{"compound": "Re", "space_group": "P63/mmc, no. 194", "system": "Cu diffusion via vacancies, substituting for Re, as a complex with a vacant Re site", "method": "PBEsol on r2SCAN geometries", "remark": "not checked against measurements", "activation energy for migration in three dimensions [eV]": 1.78, "energy of the highest solute–vacancy exchange transition state above the lowest-energy solute–vacancy pair [eV]": 1.66, "solute–vacancy binding enthalpy at 0 K (positive when the pair is bound) [eV]": 0.12}
{"compound": "AlRu", "space_group": "Pm-3m, no. 221", "system": "Si diffusion via vacancies, substituting for Al, as a complex with a vacant Al site", "method": "optB86b-vdW on r2SCAN geometries", "remark": "not checked against measurements; a structure wasn't relaxed in its final electronic state; an upper bound; activation energies built on it missed their lab check", "activation energy for migration in three dimensions [eV]": 2.93, "energy of the highest solute–vacancy exchange transition state above the lowest-energy solute–vacancy pair [eV]": 2.58}
{"compound": "TiN", "space_group": "Fm-3m", "system": "Fe migration by the vacancy mechanism, on N's site, paired with a vacancy of N", "method": "r2SCAN", "remark": "not checked against measurements; activation energies built on it missed their lab check", "activation energy for migration in three dimensions [eV]": 2.50, "energy of the highest solute–vacancy exchange transition state above the lowest-energy solute–vacancy pair [eV]": 0.64}
{"compound": "MoSi2", "space_group": "I4/mmm, no. 139", "system": "Na diffusion via vacancies, substituting for Si, as a complex with a vacant Si site", "method": "RPBE on r2SCAN geometries", "remark": "not checked against measurements; activation energies built on it missed their lab check", "in-plane migration barrier, (001) plane [eV]": 0.98, "upper-bound activation energy for migration in three dimensions [eV]": 1.73, "energy of the highest solute–vacancy exchange transition state above the lowest-energy solute–vacancy pair [eV]": 0.21}
{"compound": "diffusion of the pair of substitutional Ge and a vacancy on Si sites along the Σ5 (210)[001] symmetric tilt grain boundary in diamond-cubic Si", "system": "charge state 0", "method": "HSE06", "remark": "not checked against measurements", "energy barrier to migration along [001] [eV]": 2.34, "energy barrier to migration along [1-20] [eV]": 2.38, "minimum migration barrier over directions, relative to the bulk value [eV]": 1.73, "migration barrier in the easiest direction minus the bulk's, plus the segregation energy [eV]": -0.30}
{"compound": "CaF2-type CoSi2", "system": "diffusion of Co-site Cu via Co vacancies, path: the lowest for long-range travel", "method": "RPBE", "remark": "not checked against measurements", "migration barrier [eV]": 2.22}
{"compound": "MoN", "space_group": "Pnma, no. 62", "system": "Al_i diffusion, b < c < a", "method": "optB86b-vdW on r2SCAN geometries", "remark": "not checked against measurements; the perfect host can distort, which makes this less sure", "activation energy for migration in the [010] direction [eV]": 2.35, "activation energy for migration in three dimensions [eV]": 2.58, "E_sol of Al at the highest saddle point (μ_Al = E_bulk) [eV]": 8.60}
{"compound": "fcc Ir", "space_group": "Fm-3m", "system": "H migration by the interstitial mechanism, path: the lowest for long-range travel", "method": "r2SCAN", "migration barrier [eV]": 0.30}
{"compound": "α-quartz SiO2", "system": "S_i diffusion, path: the lowest for long-range travel along one line, charge 0", "method": "PBEsol", "remark": "not checked against measurements", "migration barrier [eV]": 0.77}
{"compound": "adatom of silicon on the Si-terminated (112) facet of LaSi2 in the ThSi2 structure", "system": "without reconstruction, thermodynamically most stable termination", "method": "RPBE", "remark": "the same calculation in r2SCAN missed its lab check on pure metals' adatoms; this ideal face wouldn't be stable in equilibrium", "migration barrier perpendicular to [-110] [eV]": 1.20}
{"compound": "Mo2C", "space_group": "Pbcn, no. 60", "system": "Co_i diffusion, lattice constants a < c < b", "method": "RPBE on r2SCAN geometries", "remark": "not checked against measurements; a lower path may be missing", "in-plane migration barrier, (010) plane [eV]": 1.03, "activation energy for migration in three dimensions [eV]": 1.22, "E_sol of Co at the highest saddle point (μ_Co = E_bulk) [eV]": 4.41}
{"compound": "sinoite (Si2N2O)", "system": "Sn_i diffusion, path: the lowest for long-range travel along one line, charge 0", "method": "r2SCAN", "remark": "not checked against measurements", "migration barrier [eV]": 1.01, "pressure derivative of the migration barrier, dE_m/dP [Å^3]": 10.5, "dE_m/dε for in-plane biaxial strain, (001) plane (ε > 0 in tension) [meV/%]": -137, "dE_m/dε (uniaxial stress ∥ [100], tensile ε > 0) [meV/%]": 46}
{"compound": "V2N", "space_group": "P-31m, no. 162", "system": "Al_i diffusion", "method": "r2SCAN", "remark": "not checked against measurements", "in-plane migration barrier, (001) plane [eV]": 1.69, "activation energy for migration in three dimensions [eV]": 1.84, "E_sol of Al at the highest saddle point (μ_Al = E_bulk) [eV]": 6.97}
{"compound": "AlRe2", "space_group": "I4/mmm, no. 139", "system": "vacant Al site (VAl)", "method": "PBEsol", "remark": "the same calculation in r2SCAN missed its lab check on diffusion in compounds", "migration barrier in the basal plane [eV]": 3.15, "Q⊥c (formation plus migration), stoichiometric crystal at 300 °C [eV]": 6.12}
{"compound": "W2N", "space_group": "I41/amd, no. 141", "system": "Va_W migration, self-diffusion", "method": "RPBE on r2SCAN geometries", "remark": "not checked against measurements; may be off by 1 eV or more, as the host rearranges round the W vacancy; the host's order may not be its lowest; two searches gave different forms of the vacancy; activation energies built on it missed their lab check", "activation energy for migration in three dimensions [eV]": 5.56}
{"compound": "HfSi2", "space_group": "Cmcm, no. 63", "system": "Hf self-interstitial (Hf_i)", "method": "r2SCAN", "remark": "this method missed its lab check on diffusion in compounds; its lowest form is Hf on Si's site plus Si interstitial; a lower path may exist", "activation energy for migration along [100] [eV]": 1.27, "sum of defect formation energy and migration barrier along a, stoichiometric crystal at 300 °C [eV]": 7.63, "Em (∥ a) from the lowest metastable minimum on the path [eV]": 0.60, "saddle-point energy relative to the unreconstructed defect, along a [eV]": 1.26, "Em along b [eV]": 4.34, "Qb (formation plus migration), stoichiometric composition at 300 °C [eV]": 10.70}
{"compound": "TiB2", "space_group": "P6/mmm", "system": "Co migration by the interstitial mechanism", "method": "r2SCAN", "remark": "not checked against measurements", "in-plane migration barrier, (001) plane [eV]": 0.22, "activation energy for migration in three dimensions [eV]": 1.87}
{"compound": "AlTiN2", "space_group": "I41/amd, no. 141", "system": "Cu_i diffusion, chemically ordered alloy", "method": "PBEsol on r2SCAN geometries", "remark": "not checked against measurements", "activation energy for migration in three dimensions [eV]": 0.99, "E_sol of Cu at the highest saddle point (μ_Cu = E_bulk) [eV]": 8.55}
{"compound": "NiSi", "space_group": "Pnma, no. 62", "system": "Na_i diffusion, short axis b, intermediate axis a, long axis c", "method": "PBEsol on r2SCAN geometries", "remark": "not checked against measurements", "activation energy for migration in the [010] direction [eV]": 1.84, "activation energy for migration in three dimensions [eV]": 2.01, "E_sol of Na at the highest saddle point (μ_Na = E_bulk) [eV]": 6.05, "energy of the true interstitial relative to the lowest-energy configuration, in which it occupies a host site [eV]": 0.58, "Em for the direct interstitial mechanism, solute never residing on a host site [eV]": 1.85}
{"compound": "single Ru adatom on the hcp Ru (0001) surface", "system": "larger supercell (150 sites), unreconstructed surface", "method": "r2SCAN", "remark": "this method missed its lab check; uses lower magnetic states in which it wasn't relaxed", "migration barrier [eV]": 0.59}
{"compound": "Cu", "space_group": "Fm-3m, no. 225", "system": "Ti diffusion via vacancies, substituting for Cu, as a complex with a vacant Cu site", "method": "PBEsol on r2SCAN geometries", "remark": "not checked against measurements", "activation energy for migration in three dimensions [eV]": 0.74, "energy of the highest solute–vacancy exchange transition state above the lowest-energy solute–vacancy pair [eV]": 0.56, "solute–vacancy binding enthalpy at 0 K (positive when the pair is bound) [eV]": 0.06}
{"compound": "WN", "space_group": "Pm-3m", "system": "Ru migration by the interstitial mechanism", "method": "HSE06 on r2SCAN geometries", "remark": "not checked against measurements; a lower path may be missing; a hybrid on so coarse a k-mesh is unreliable in a metal", "activation energy for migration in three dimensions [eV]": 5.68}
{"compound": "Mo2N", "space_group": "I41/amd, no. 141", "system": "Co diffusion via vacancies, substituting for Mo, as a complex with a vacant Mo site", "method": "PBEsol on r2SCAN geometries", "remark": "not checked against measurements; the host's order may not be its lowest; the perfect host can distort, which makes this less sure; a lower path may be missing; activation energies built on it missed their lab check", "activation energy for migration in three dimensions [eV]": 2.43, "energy of the highest solute–vacancy exchange transition state above the lowest-energy solute–vacancy pair [eV]": 1.18}
{"compound": "4H-SiC", "system": "diffusion of Si-site As via Si vacancies, path: the lowest for long-range travel, charge +1", "method": "PBEsol", "remark": "a change of spin could lower the barrier; not checked against measurements", "migration barrier [eV]": 6.34}
{"compound": "rutile GeO2", "system": "Al_i diffusion, path: the lowest for long-range travel along one line, charge +3", "method": "PBEsol", "remark": "not checked against measurements", "migration barrier [eV]": 0.52, "pressure derivative of the migration barrier, dE_m/dP [Å^3]": 1.8, "dE_m/dε for in-plane biaxial strain, (001) plane (ε > 0 in tension) [meV/%]": -34, "dE_m/dε (uniaxial stress ∥ [100], tensile ε > 0) [meV/%]": -8}
{"compound": "diffusion of the Si vacancy along the (113) twin boundary in C54 TiSi2", "system": "axes ordered a < b < c", "method": "r2SCAN", "remark": "not checked against measurements", "energy barrier to migration along [1-10] [eV]": 0.30, "migration activation energy in-plane, at right angles to [1-10] [eV]": 0.68, "minimum migration barrier over directions, relative to the bulk value [eV]": -0.09, "migration barrier in the easiest direction minus the bulk's, plus the segregation energy [eV]": -1.89}
{"compound": "theta-TaN", "space_group": "P-6m2", "system": "In migration by the vacancy mechanism, path: the lowest for long-range travel within one plane, on Ta's site, paired with a vacancy of Ta", "method": "RPBE", "remark": "not checked against measurements", "migration barrier [eV]": 3.74}
{"compound": "the Al adatom on Al/Rh-terminated CsCl-type RhAl(110)", "system": "ideal cut", "method": "r2SCAN", "remark": "this method missed its lab check on pure metals' adatoms; uses lower magnetic states in which it wasn't relaxed", "migration energy barrier in the [001] direction [eV]": 0.76, "activation energy for diffusion along [001] (formation + migration), stoichiometric crystal at 300 °C [eV]": 1.57, "migration barrier perpendicular to [001] [eV]": 0.79, "Arrhenius activation energy for diffusion (formation + migration) at right angles to [001], stoichiometric material at 300 °C [eV]": 1.60}
{"compound": "monoclinic HfO2", "space_group": "P21/c", "system": "Ag migration by the interstitial mechanism, path: the lowest for long-range travel, charge +1", "method": "r2SCAN", "remark": "not checked against measurements", "migration barrier [eV]": 2.61}
{"compound": "Mo atom adsorbed on the (310) surface of bcc Mo", "system": "bulk-terminated surface", "method": "RPBE", "remark": "the same calculation in r2SCAN missed its lab check", "migration energy barrier in the [001] direction [eV]": 1.55, "diffusion activation energy EA ∥ [001] (formation plus migration) [eV]": 1.85, "migration barrier perpendicular to [001] [eV]": 2.21, "diffusion activation energy (formation + migration) across [001] [eV]": 2.51}
{"compound": "NbB2", "space_group": "P6/mmm, no. 191", "system": "Ru diffusion via vacancies, substituting for Nb, as a complex with a vacant Nb site", "method": "RPBE on r2SCAN geometries", "remark": "not checked against measurements; an upper bound; a lower path may be missing; activation energies built on it missed their lab check", "in-plane migration barrier, (001) plane [eV]": 4.60, "upper-bound activation energy for migration in three dimensions [eV]": 7.37, "energy of the highest solute–vacancy exchange transition state above the lowest-energy solute–vacancy pair [eV]": 2.66}
{"compound": "diffusion of the Cu self-interstitial along the metastable form of the coincidence interface of Al-terminated θ-CuAl2(001) with Ta-terminated WC-type TaN(0001)", "system": "matched at 3:15 surface cells, rotated by 15°, TaN strained by 0.1% and -3.7%", "method": "PBEsol", "remark": "the same calculation in r2SCAN missed its lab check; an idealized interface; may depend on the cell's width; the clean interface may be only metastable", "energy barrier to migration along [010] [eV]": 0.66, "energy barrier to migration along [-100] [eV]": 0.66, "minimum migration barrier over directions, relative to the bulk value [eV]": -0.01, "migration barrier in the easiest direction minus the bulk's, plus the segregation energy [eV]": -1.07}